{"compound": "RbAgSe", "space_group": "I4/mmm", "method": "SevenNet-0+D3(BJ) (machine-learned potential)", "remark": "without LO-TO splitting", "highest-frequency Γ mode without LO–TO splitting [cm⁻¹]": 259}